{"formula": "BaLaNiRuO6", "sg": "I-4", "xc": "r²SCAN", "E_form [eV/atom]": -2.33}